DFT results

When ordered RbMg0.5Cd0.5F3 (No. 225) is calculated with mBEEF, the electron band mass is 0.59 m0.
We ran GGA-PBEsol on MgGeN2 (No. 194) (remark: doubtful: the gap is so narrow that the bands may be inverted) and found that its electron band mass is 0.17 m0.
When CsScSe2 (No. 166) is calculated with r²SCAN, the electron band mass is 0.56 m0.
We ran r2SCAN+D3(BJ) on Li2ZrCl6 (No. 148) (remark: doubtful) and found that its electron band mass is 3.25 m0.
We ran r²SCAN on TaNb2N5 (Cmc21) and found that its electron band mass is 0.45 m0.
When MgCdZn2O4 (Cmmm) is calculated with LDA (VWN), the electron band mass is 0.19 m0.
When Ca3MgPNI2 (Pm) is calculated with TM, the electron band mass is 0.50 m0.
We ran r²SCAN on Ga4Al3N7 (No. 160) and found that its electron band mass is 0.36 m0.
When CdZn5S4Te2 (P3m1) is calculated with WC (remark: doubtful: the gap is so narrow that the bands may be inverted), the electron band mass is 0.11 m0.
We ran vdW-DF2 on SrCaTi2N4 (P4mm) (remark: doubtful) and found that its electron band mass is 0.34 m0.
We ran r²SCAN on CaZnW2O8 (No. 82) and found that its electron band mass is 1.03 m0.
When ordered MgBe2S1.5Se1.5 (No. 156) is calculated with PBEsol+D3(BJ), the electron band mass is 0.61 m0.
When RbRhSe2 (No. 160) is calculated with r²SCAN, the electron band mass is 0.36 m0.
We ran LDA+U on CsMgZnBO3Br2 (No. 146) and found that its electron band mass is 0.41 m0.
When ordered MgS0.2Se0.8 (No. 71) is calculated with r²SCAN (remark: doubtful), the electron band mass is 0.31 m0.
We ran M06-SX on Be3Mg5S6Se2 (No. 156) and found that its electron band mass is 0.44 m0.